Simulation summary

[r²SCAN] ditantalum carbide (P-3m1), boron diffusing interstitially, highest-lying saddle configuration for diffusion in 3D, boron neighboured by 6 Ta and 1 C, host carbon dislodged from lattice sites: d_min(B-Ta) = 2.17 Å, d_min(B-C) = 2.67 Å, offset of the boron atom from the closest occupied tantalum site (perfect-crystal position) = 2.10 Å, d(B–nearest vacant C site) = 2.4 Å